Computed values

We ran DFT (PBEsol) on Nb1 O10 Ta3 in Pm and found that its mixing enthalpy with respect to Pbam Ta2O5 and Pbam Nb2O5 is 0.609 meV per atom.